Simulation summary

| Formula | Symmetry | Functional | Remark | Result |
|---|---|---|---|---|
| trigonal HfS₂ (0001) deposited on 4H SiC (0001)A | - | r²SCAN+rVV10 | - | shortest interatomic distance across the interface 2.34 Å |
| La3BiO6 | Ia-3 | DFT-r2SCAN | - | shear modulus G 41 GPa; modulus of elasticity 110 GPa |
| Pd (111) deposited on corundum-structured Al₂O₃ (011̄2) | - | r²SCAN+rVV10 with HSE06 band edges | - | φBn 4.61 eV |
| NbSi₂/BAs (110) stack | - | r²SCAN with HSE06 band edges | this method failed a lab check: a barrier's change between two contacts on one III–V crystal; this method failed a lab check: a barrier's change between two nitrides or other such compounds on Si or Ge | φBn 1.15 eV; φBp 0.606 eV |